Computed values

Compound, Space group, Case, Functional, Remark, Result
amorphous In-Ga-Zn-O (In:Ga:Zn = 2:1:3), -, "12 O atoms (those within 4 Å of the defect) at an O vacancy (charge +2; the missing O was bonded to 1 In, 1 Ga and 2 Zn; nearest metals Zn at 2.1 Å, Zn at 2.2 Å, In at 2.4 Å, Ga at 2.5 Å and In at 3.0 Å)", DFT-r2SCAN, "not checked against measurements; a learned potential made the glass; without the cell's charged background, about 0.2 eV higher per unit of positive charge", "mean O 1s binding energy shift in the initial-state approximation, relative to the same atoms without the defect 0.29 eV"
"one Mg atom on free-standing monolayer 1H-NbS2 with two S vacancies, one in each face and as close as they can be", -, at the transition state for passing through, rev-vdW-DF2, -, "out-of-plane distance from the center plane of the sheet 0.70 Å; electrons lost by Mg according to Bader charge analysis 1.37 e; Hirshfeld spin population of Mg, N↑ − N↓ 0.00 Bohr magnetons; total spin moment of the cell 0 Bohr magnetons; d_min(Mg–S) 2.47 Å; d_min(Mg–Nb) 2.99 Å"
monoclinic ZrO₂, P2₁/c, "tellurium incorporated on the oxygen sublattice (TeO), O site with 4 Zr ligands, mean bond length 2.21 Å, net spin moment 1 μB when the charge is +5 and 0 μB when it is +4, metastable geometry at charge +4", HISS, "it has rearranged away from the named sites; one charge is never the lowest (negative U); an unsure charge correction; the host also self-traps holes; such barriers missed their lab check, and real ones can be far lower", "height of the crossing point above the initial-state minimum in the configuration coordinate diagram, hole capture at q = +4 0.22 eV; Marcus barrier for hole capture in charge state +4 0.14 eV"
orthorhombic Si₂N₂O, Cmc2₁, "vacancy–carbon defect pair (VN–CN), spin-1/2 center with charge -1 and roughly C1 symmetry", PBEsol on HSE06 geometries, -, combined contribution of all carbon atoms to the net spin magnetisation 0.00 electrons; combined contribution of all nitrogen atoms to the net spin magnetisation 0.21 electrons; combined contribution of all oxygen atoms to the net spin magnetisation 0.07 electrons; combined contribution of all silicon atoms to the net spin magnetisation 0.72 electrons
the reaction Al(CH3CH(CH3)O)I2* → AlI2* + CH3CH(CH3)O* on Al-terminated γ-TiAl(110), -, -, rev-vdW-DF2, -, "length of the breaking Al-O bond in the transition state 2.64 Å; absolute value of the transition-state imaginary frequency, frozen slab 201 cm⁻¹; net Bader charge of the adsorbate at the transition state -1.59 e; ZPVE correction to the forward barrier height -0.03 eV"
amorphous SiO₂ surface with an OH density of 4.1 nm⁻², -, "reaction O-[C4H12NSi]* + HfI4 → O-HfI3* + [C4H12NSi]I at a full inhibitor layer of bis(dimethylamino)dimethylsilane (bound by SiMe2(NMe2)2 + H* → SiC4H12N* + C2H7N; 2.1 per nm²), less one molecule per cell,, surface cell area 1.45 nm²", rev-vdW-DF2//r2SCAN+rVV10, not checked against measurements; one patch of a glass that a learned potential made; the reference layer relaxed to a lower form; the slab has a lower form, "apparent activation energy relative to the separated reactants 1.05 eV; ETS − EIS, with the adsorbed state as initial state (IS) 1.57 eV; reaction energy to the adsorbed products, relative to the separated reactants -0.13 eV; reaction energy including product desorption, relative to the separated reactants 0.39 eV"
monoclinic yttrium aluminum nitride YAl₃N₄, Cm, "tantalum incorporated on the aluminum sublattice (TaAl), ordered compound, not a random alloy, Wyckoff site 2a, 4 × N at d_avg = 1.95 Å", r2SCAN with HSE06 band edges, "spin-orbit coupling matters here, and is left out; less sure for a partly filled d or f shell; the host's gap may be too narrow", transition level ε(2+/1+) measured from the VBM 2.92 eV; transition level ε(2+/1+) measured down from the CBM 0.79 eV; transition level ε(1+/0) measured from the VBM 3.40 eV; transition level ε(1+/0) measured down from the CBM 0.31 eV
amorphous Al₂O₃ surface with an OH density of 7.2 nm⁻², -, "reaction O-H* + Mo(NMe2)4 → O-Mo(NMe2)3* + HNMe2 (Mo(NMe2)4 = tetrakis(dimethylamido)molybdenum), surface cell area 1.11 nm²", r2SCAN+rVV10, not checked against measurements; one patch of a glass that a learned potential made; the slab has a lower form, "reaction energy including product desorption, relative to the separated reactants -0.84 eV; overall energy change from isolated reactants to isolated products (with annealing of the surface) -1.42 eV"
reaction GeO(OH)(g) + e⁻ → GeO⁺(g) + OH(g) + 2e⁻, -, -, B2GP-PLYP-D3(BJ)//ωB97X-D3(BJ), not checked against measurements, thermochemical onset at 0 K 12.37 eV
"Ru(EtCp)2 adsorbed on hydroxylated bixbyite Y2O3(111), with 3.1 bridging OH per nm²", -, "molecular adsorbate, areal density 0.52 nm⁻²", r2SCAN+rVV10, not checked against measurements, "electronic adsorption energy ΔE_ads, exothermic negative -1.19 eV"
Ni3Si, Pm-3m, r2SCAN structure, DFT-r2SCAN, -, average carrier speed at the Fermi level 1.89 ×10⁵ m/s
gas-phase dissociative ionization e⁻ + Zn(CH2tBu)Cl → Zn(CH2tBu) + Cl⁺ + 2 e⁻, -, -, r2SCAN-D4//ωB97X-D3(BJ), not checked against measurements, thermochemical onset at 0 K 17.68 eV
"clean (010) surface of orthorhombic NiSi (Pnma, b < a and b < c)", -, "reaction MoCl5 → MoCl4* + Cl* at a full inhibitor layer of (dimethylamino)trimethylsilane (bound by SiMe3(NMe2) → SiC5H14N* + ½ H2; 0.9 per nm²), surface cell area 1.13 nm²", r2SCAN+rVV10, not checked against measurements; an unconfirmed saddle; the slab has a lower form, apparent activation energy relative to the separated reactants -3.56 eV
tetragonal titanium aluminum nitride TiAlN₂, I4₁/amd, "diffusion of interstitial nickel, ordered alloy", DFT-r2SCAN, -, "QB(Ni, TS) from Bader charge analysis -0.10 e; magnetic moment of Ni at the transition state 0.0 Bohr magnetons; defect relaxation volume in the saddle-point configuration 18.4 Å³; nearest nickel-nitrogen distance at the transition state 1.74 Å; nearest nickel-aluminum distance at the transition state 2.00 Å; nearest nickel-titanium distance at the transition state 2.02 Å"
Mo(N(CH3)2)4(NH) adsorbed on Mo/N-terminated β-Mo2N(001), -, -, RPBE//rev-vdW-DF2, the same calculation in rev-vdW-DF2 missed its lab check, "formation energy relative to Mo(s), CH₄(g), NH₃(g) and H₂(g) 9.97 eV"
a shorted capacitor of wurtzite AlN (0001) between W(110) electrodes, -, "6 cation planes thick, bcc W strained to fit the film, abrupt single-domain model, at the interface that the polarization points away from", r2SCAN+rVV10, not checked against measurements, interface distance d from the film's terminal cations to the electrode's first atomic layer 2.62 Å; rumpling of the electrode's first atomic plane 0.05 Å; Q_Bader/A of the electrode's nearer half 4.15 e/nm²; average Bader charge per N atom in the film's outermost N layer -2.16 e; signed distance from the film's outermost cation plane to its outermost nitrogen atom (outward positive) 0.74 Å
reaction Co(acac)2* → Co(acac)* + acac* on Al/Co-terminated CoAl(110) precovered with 5.0 CH3 per nm², -, "1.6 nm² cell, acac: acetylacetonate", optB88-vdW//rev-vdW-DF2, "the same calculation in rev-vdW-DF2 missed its lab check on clean surfaces' barriers; the layer rearranges into a higher form than its reference, and a lower one may exist; the clean surface's value is doubtful; getting through the layer probably has a higher barrier; only an estimate, as no saddle converged; it binds differently on the clean surface", "TS energy shift, covered minus clean surface, gas-referenced -0.01 eV"
"InGaZnO₄ (amorphous, low density, 5.53 g/cm³)", -, "O atom (bonded to 2 In and 1 Zn; 2.88 Å from the defect) at an O vacancy (charge +2; the missing O was bonded to 2 In and 1 Zn; nearest metals In at 2.2 Å, In at 2.4 Å, Zn at 2.6 Å, Zn at 3.7 Å and Zn at 3.7 Å)", HSE06 on r2SCAN geometries, such values missed their lab check; a learned potential made the glass, C_Q (e²qQ/h) of ¹⁷O 4.75 MHz
amorphous In-Ga-Zn-O (In:Ga:Zn = 2:3:1), -, "Ga atom (neighbours O at 1.81, 1.84 and 1.91 Å; nearest metal Ga at 3.04 Å; 1.77 Å from the defect) with the most spin in its sphere at an O vacancy (charge +1; the missing O was bonded to 1 In and 2 Ga; nearest metals Ga at 1.8 Å, Ga at 2.0 Å, In at 2.3 Å, Ga at 3.4 Å and Zn at 3.6 Å)", LAK on r2SCAN geometries, not checked against measurements; a learned potential made the glass; the isotropic part lacks core polarization; this form is never the stable one in HSE06, Fermi contact term of the ⁶⁹Ga nucleus 1976 MHz; ⁶⁹Ga hyperfine tensor eigenvalue closest to zero 1907 MHz; principal ⁶⁹Ga HFCC (middle in magnitude) 1910 MHz; ⁶⁹Ga HFC tensor principal value of greatest magnitude 2112 MHz
AlF₃ in amorphous form, -, "reaction Al* + 3 F* + 3 HCOOH(g) → Al vacancy + Al(HCOO)3(g) + 3 HF(g) at a top Al atom (originally bonded to 5 F), 1.39 nm² supercell", HSE06-D3(BJ)//r2SCAN+rVV10, r2SCAN+rVV10 missed its lab check on which materials etch; one site of one small amorphous model, energy change of the overall reaction per etched atom 3.77 eV
Si(100)-(2×1) surface with one OH and one H per dimer and all OH groups aligned on one side of the row, -, "reaction O-H* + Ru(EtCp)2 → O-Ru(EtCp)* + EtCpH (Ru(EtCp)2 = bis(ethylcyclopentadienyl)ruthenium) at a full inhibitor layer of (dimethylamino)trimethylsilane (bound by SiMe3(NMe2) + H* → SiC3H9* + C2H7N; 3.4 per nm²), less one molecule per cell,, surface cell area 1.18 nm²", optB88-vdW//r2SCAN+rVV10, not checked against measurements; the separated products may be too high, "reaction energy including product desorption, relative to the separated reactants 1.71 eV"
isolated neutral Na–Ge atom pair, -, "lowest state found, φ defined by V(r) = (Z_1Z_2e²/4πε_0r)φ(r)", scalar-relativistic r2SCAN, not checked against measurements, V(r)/[Z₁Z₂e²/(4πε₀r)] at a separation of 0.15 Å 0.345; V(r)/[Z₁Z₂e²/(4πε₀r)] at a separation of 0.2 Å 0.266; V(r)/[Z₁Z₂e²/(4πε₀r)] at a separation of 0.25 Å 0.212; V(r)/[Z₁Z₂e²/(4πε₀r)] at a separation of 0.3 Å 0.167; V(r)/[Z₁Z₂e²/(4πε₀r)] at a separation of 0.35 Å 0.132; V(r)/[Z₁Z₂e²/(4πε₀r)] at a separation of 0.4 Å 0.105
aqueous half-reaction [RuOF4(H2O)] + 2 H⁺ + 2 e⁻ ⇌ [RuF4(H2O)2], -, -, ωB97M-V/SMD//B3LYP-D4 with 12 explicit outer waters, the method's mean absolute error on like measurements is 0.19 V; spin-contaminated, standard redox potential (vs. SHE) 2.19 V
gas-phase dissociation FeCpEt(CO)⁺ → FeCp(CO)⁺ + C2H5, -, -, ωB97M-V//ωB97X-D3(BJ), not checked against measurements; a ground state's spin is unsure, ΔE of dissociation at 0 K 1.96 eV
gas-phase dissociative electron attachment e⁻ + InCl3(py) → InCl2(py)⁻ (as loosely held pieces) + Cl, -, py: pyridine, B2GP-PLYP-D3(BJ)//ωB97X-D3(BJ), not checked against measurements, thermochemical onset at 0 K 1.30 eV
interstitial F at the Σ3 (112)[1-10] symmetric tilt grain boundary in CsCl-type RuAl, -, one solute atom per 0.87 nm², RPBE, not checked against measurements, "ΔE_seg for the preferred segregation site, vs an interstitial site in bulk RuAl (<0 = bound) -1.28 eV"
reaction of F⁻(aq) with the low-k SiOCH model cluster Si(CH₃)₂(OH)-CH₃ that breaks the Si–C bond, -, "reactants plus 3 explicit H2O, etchant conc. 1 M, direct non-adduct route", ωB97M-V/SMD//B3LYP-D4, this method missed its lab check, activation free energy at 25 °C (largest rise from the reactants or any earlier minimum) 171.4 kJ/mol; base-10 logarithm of the per-bond Eyring rate in s⁻¹ at 25 °C and an etchant concentration of 1 mol L⁻¹ -17.2; base-10 logarithm of the second-order rate constant per bond in L/(mol·s) from the Eyring equation at 25 °C and infinite dilution -17.2
hydroxylated m-HfO₂(-111) with terminal and bridging OH coverages of 2.3 and 2.3 nm⁻², -, "C atom (in C6H16HfN2; bonded to 2 H, N and C; C-N 1.49 Å, C-C 1.53 Å) of the adsorbed product of the step O-H* + O-Hf(NEtMe)3* → (O)2Hf(NEtMe)2* + HNEtMe (earlier: Hf(NEtMe)4 binds at O-H and loses NEtMe as HNEtMe), at a coverage of 0.76/nm²", r2SCAN ΔSCF on r2SCAN+rVV10 geometries, "its lab check passed, but had no case like this; the product may have lower forms", "C 1s BE (vs. E_vac of the adsorbate-free surface, one-point calibration to experiment) 289.91 eV"
"aqueous conversion of [SbCl3(H2O)] (seesaw, singlet) to [SbCl3] (trigonal pyramidal, singlet)", -, balanced with H2O(l), r2SCAN-D4/SMD//B3LYP-D4 with no outer waters, not checked against measurements, standard ΔG at 25 °C -0.1 kJ/mol
(0001) surface of β-Si₃N₄ bearing 6.0 NH₂ and 6.0 NH per square nanometer, -, "band of the umbrella of CH3 bonded to Si (3 modes per cell) at the reacting site after the step N-H* + SiMe3Cl → N-SiMe3* + HCl, 1.5 nm² surface cell", rev-vdW-DF2, not checked against measurements; the product may have lower forms, IR intensity per cell with the field normal to the surface 21 km/mol
zinc-blende AlP, -, "sulfur incorporated on the phosphorus sublattice (SP), charge state +1, free-carrier scattering neglected, defect concentration 1 × 10²⁰ cm⁻³", r2SCAN + T-matrix and Boltzmann transport, this method missed its lab check on dopants that give free carriers; the defect's scattering is probably a little low, decrease in the lattice contribution to the thermal conductivity at room temperature 7.3 %; extra thermal resistivity at room temperature 0.75 m K/kW
amorphous In-Ga-Zn-O (In:Ga:Zn = 1:1:2), -, "In atom (bonded to 5 O at 2.07 to 2.22 Å), quenched sample no. 3, free of defects", DFT-r2SCAN, "such values missed their lab check, which had only other elements; a learned potential made the glass", ¹¹⁵In nuclear quadrupole coupling constant (C_Q) -165 MHz; asymmetry parameter η of the electric field gradient tensor 0.46